DFT results

KTlCr₂O₈ in P3̄
functional: r2SCAN meta-GGA
Vzz(K): -0.22 ×10²¹ V/m²
EFG asymmetry parameter η at the K site: 0.00
K NQCC (absolute value): 0.320 MHz
K NQR frequency ν_NQR (highest line): 0.160 MHz
Vzz(Tl): -8.39 ×10²¹ V/m²
EFG asymmetry parameter η at the Tl site: 0.00

BaCo₂(PO₄)₂·H₂O in C2
functional: r2SCAN+U
Vzz(P): 1.39 ×10²¹ V/m²
EFG asymmetry parameter η at the P site: 0.82

AgPdInF₆ in P4₂nm
functional: r2SCAN meta-GGA
Vzz(Ag): 2.55 ×10²¹ V/m²
EFG asymmetry parameter η at the Ag site: 0.71
Vzz(In): 3.50 ×10²¹ V/m²
EFG asymmetry parameter η at the In site: 0.49
In NQCC (absolute value): 65.3 MHz
In NQR frequency ν_NQR (highest line): 10.7 MHz

NH₅VSe₂O₇ in P2₁/m
functional: r2SCAN+U
Vzz(N): 0.71 ×10²¹ V/m²
EFG asymmetry parameter η at the N site: 0.82
N NQCC (absolute value): 0.350 MHz
N NQR frequency ν_NQR (highest line): 0.334 MHz
Vzz(V): 7.44 ×10²¹ V/m²
EFG asymmetry parameter η at the V site: 0.03

RbTlHg2Br8 in P-1
functional: r2SCAN+rVV10
Vzz(Rb): -3.81 ×10²¹ V/m²
EFG asymmetry parameter η at the Rb site: 0.16
Rb NQCC (absolute value): 12.3 MHz
Rb NQR frequency ν_NQR (highest line): 6.17 MHz
Vzz(Tl): -32.2 ×10²¹ V/m²
EFG asymmetry parameter η at the Tl site: 0.02

K3Tl3PtO8 in R-3m
functional: r2SCAN meta-GGA
Vzz(K): -4.27 ×10²¹ V/m²
EFG asymmetry parameter η at the K site: 0.10
K NQCC (absolute value): 6.22 MHz
K NQR frequency ν_NQR (highest line): 3.12 MHz
Vzz(Tl): 24.7 ×10²¹ V/m²
EFG asymmetry parameter η at the Tl site: 0.11

Tl₂ZnFeF₆ in Immm
functional: r2SCAN+U
Vzz(Tl): -1.05 ×10²¹ V/m²
EFG asymmetry parameter η at the Tl site: 0.10
Vzz(Zn): -1.04 ×10²¹ V/m²
EFG asymmetry parameter η at the Zn site: 0.22
Zn NQCC (absolute value): 3.08 MHz
Zn NQR frequency ν_NQR (highest line): 0.915 MHz

C₂H₄N₆O in Pnn2
functional: r2SCAN+rVV10
Vzz(O): -14.6 ×10²¹ V/m²
EFG asymmetry parameter η at the O site: 0.18
O NQCC (absolute value): 9.04 MHz
O NQR frequency ν_NQR (highest line): 2.69 MHz

Y8SiTe3Se3 in R-3m
functional: r2SCAN+rVV10
Vzz(Si): 0.04 ×10²¹ V/m²
EFG asymmetry parameter η at the Si site: 0.00
Vzz(Te): -4.47 ×10²¹ V/m²
EFG asymmetry parameter η at the Te site: 0.99
Vzz(Se): 1.44 ×10²¹ V/m²
EFG asymmetry parameter η at the Se site: 0.94

TiPtIn2 in Cmcm
functional: r2SCAN meta-GGA
Vzz(Ti): -2.52 ×10²¹ V/m²
EFG asymmetry parameter η at the Ti site: 0.16
Ti NQCC (absolute value): 15.1 MHz
Ti NQR frequency ν_NQR (highest line): 3.22 MHz
Vzz(In): 10.1 ×10²¹ V/m²
EFG asymmetry parameter η at the In site: 0.75

PuAgCd in P-6m2
functional: r2SCAN meta-GGA
Vzz(Ag): 3.46 ×10²¹ V/m²
EFG asymmetry parameter η at the Ag site: 0.18
Vzz(Cd): 5.84 ×10²¹ V/m²
EFG asymmetry parameter η at the Cd site: 0.20

ZnIn8Bi2 in Immm
functional: r2SCAN meta-GGA
Vzz(Zn): 3.12 ×10²¹ V/m²
EFG asymmetry parameter η at the Zn site: 0.72
Zn NQCC (absolute value): 9.22 MHz
Zn NQR frequency ν_NQR (highest line): 2.55 MHz
Vzz(Bi): 16.2 ×10²¹ V/m²
EFG asymmetry parameter η at the Bi site: 0.98